crystal; space group; case; theory; result
MgCr₂ZrTe₅; No. 12; -; r²SCAN+rVV10; atomic volume 25.9 Å3/atom
Tc₂SBr₂Cl₄; No. 12; -; HSE06 hybrid DFT; calculated energy gap 0.00 eV
Ba₃La₂Sb₄; No. 62; -; r2SCAN meta-GGA; E_form -1.38 eV per atom
ScRuSn₂; No. 64; -; r2SCAN meta-GGA; atomic volume 20.3 Å3/atom
Rh₃Sn; No. 59; -; r2SCAN meta-GGA; "density 11.73 g/cm3; ΔE vs. competing phases 45 meV atom⁻¹; crystal binding energy relative to isolated atoms 5.14 eV per atom; total density of states (TDOS) at E_F 0.98 per eV per atom"
Fe₄Rh₃Pd; No. 229; -; r2SCAN meta-GGA; magnetic moment 2.07 μB/atom
Ir(OH)₃; No. 19; -; r2SCAN meta-GGA; atomic volume 7.5 Å3/atom
DyMo₂Fe₁₀; No. 71; (103) facet; r2SCAN meta-GGA; surface formation energy 2.44 J/m2
KBa2RuNb2O9; P-3m1; -; r2SCAN meta-GGA; magnetic moment 0.07 μB/atom
K3CoO2; Pnma; -; r2SCAN meta-GGA; "largest atom-resolved magnetic moment 1.66 Bohr magnetons; magnetisation μ_0M 0.00 T"
W₇Ge₃; No. 123; -; r2SCAN meta-GGA; E_form 0.22 eV per atom
Cu₃ZnFe₈O₁₆; No. 1; -; r²SCAN+U; bulk modulus B_0 185 GPa